{"compound": "Ni2PtMn", "space_group": "P4/mmm", "method": "v2-sregTM", "magnetization M [Bohr magnetons per atom]": 1.3}
{"compound": "RuFeCa3O8", "space_group": "R3m", "system": "on the lattice of Ba3FeRuO8", "method": "PBEsol", "magnetization M [Bohr magnetons per atom]": 0.4}
{"compound": "rutile VO2", "space_group": "P42/mnm", "system": "+2.4% uniaxial strain along [110], other dimensions held", "method": "PBEsol", "magnetization M [Bohr magnetons per atom]": 0.3}
{"compound": "MnTl2F5", "space_group": "P4/mmm", "method": "SOGGA11", "magnetization M [Bohr magnetons per atom]": 0.5}
{"compound": "Mn2N", "space_group": "P-31m", "system": "spins up-up-down", "method": "mBEEF", "magnetization M [Bohr magnetons per atom]": 0.5}
{"compound": "Co3PO7", "space_group": "R3m", "method": "optB88-vdW", "remark": "not the ground state", "magnetization M [Bohr magnetons per atom]": 0.2}
{"compound": "U2BiN2", "space_group": "I4/mmm", "method": "r2SCAN", "magnetization M [Bohr magnetons per atom]": 0.6}
{"compound": "VW3S6Se2", "space_group": "P3m1", "method": "LDA", "magnetization M [Bohr magnetons per atom]": 0.0}
{"compound": "Pb2FeLiO6", "space_group": "I4/m", "method": "PBEsol", "magnetization M [Bohr magnetons per atom]": 0.2}
{"compound": "ZnFe2Se4", "space_group": "C2/m", "method": "PBEsol+SOC", "magnetization M [Bohr magnetons per atom]": 0.3}
{"compound": "MnNi2", "space_group": "C2/m", "system": "+1.5% uniaxial strain along [010]", "method": "PBEsol", "magnetization M [Bohr magnetons per atom]": 0.0}
{"compound": "Li3UO4", "space_group": "I4/mmm", "method": "TM", "magnetization M [Bohr magnetons per atom]": 0.1}